Calculations on BaMg₂SeS₂ in Immm (uniaxial strain ε = +3% along [001]) with HISS yield a calculated energy band gap of 3.1 eV.